[r2SCAN+D3(BJ)] Mg3H4O5 (space group P-3m1), antimony replacing magnesium (Sb(Mg)) (site 1 of 2), 1-in-12 replacement (remark: doubtful: the result may have an error that comes from the set-up or the analysis): ⟨d⟩ from the doped site to its 6 NNs = 2.354 Å
[PBEsol] rutile NiF2, gallium replacing nickel (Ga(Ni)), 1-in-8 replacement (remark: doubtful): ⟨d⟩ from the doped site to its 6 NNs = 1.923 Å
[r2SCAN+D3(BJ)] NbWSe3Te (space group P3m1), Ta substituting for Nb, 1 in 4 (remark: doubtful: the cells may differ in a second way, such as a distortion that only some of them made, so their differences needn't come from the stated change): ⟨d⟩ from the doped site to its 6 NNs = 2.579 Å
[PBE] VZrHfN3 (space group P3m1), fluorine replacing nitrogen (F(N)) (next to 3 V and 3 Zr), doped with 16.7% fluorine: ⟨d⟩ from the doped site to its 6 NNs = 2.735 Å
[r2SCAN] LiH (space group Fm-3m), Ni substituting for Li, 6.25% Ni: ⟨d⟩ from the doped site to its 6 NNs = 1.801 Å
[PBEsol] beta-Sb2Te3, cadmium replacing antimony (Cd(Sb)) (site 2 of 2), 1-in-12 replacement: ⟨d⟩ from the doped site to its 6 NNs = 3.076 Å, volume change per atom = -0.491 %
[LDA] ordered Mg0.75Zn0.25O (space group R-3m), aluminum replacing zinc (Al(Zn)), doped with 25% aluminum: ⟨d⟩ from the doped site to its 6 NNs = 1.989 Å, volume change per atom = 4.583 %
[PBE] ZnMg3KAsO3 (space group Amm2), silicon replacing arsenic (Si(As)), 1-in-4 replacement: ⟨d⟩ from the doped site to its 6 NNs = 2.816 Å, volume change per atom = 3.776 %